Computed values

Compound & Space group & Functional & Result \\
\hline
Ti2ReB2 & P4/mbm & r2SCAN meta-GGA & bulk modulus 263 GPa \\
La$_{2}$SbO & P4/nmm & r2SCAN meta-GGA & ξ$_{clean}$ (r²SCAN) 946 nm; clean-limit London penetration depth 73 nm; electron–phonon coupling constant times mean square phonon energy in r2SCAN 179 meV²; ω$_{log}$ (r2SCAN) 13.1 meV \\